ScZnAlC2 (P-4m2), P = 6 GPa / GGA-PBEsol / volume 13 Å³ per atom
Ag2MnSe2O8 (C2/c) / PBE+U / volume 15 Å³ per atom
CaCdGeP2 (P63mc), uniaxial strain ε = -2% along [11-20] / r²SCAN / volume 23 Å³ per atom
Mg4PBr5 (P-62m) / GGA-PBE / volume 29 Å³ per atom
AgCu2In (F-43m) / PET-MAD-S 1.6 (machine-learned potential) / volume 15 Å³ per atom
InGaAlN3 (Cmc21), ε_biax = +1.5% in the (010) plane / GGA-PBEsol / volume 13 Å³ per atom
In3PAs2 (C2221) / GFN1-xTB (tight binding) / volume 28 Å³ per atom
TiMo (C2/m) / PET-OMat-S (machine-learned potential) / volume 16 Å³ per atom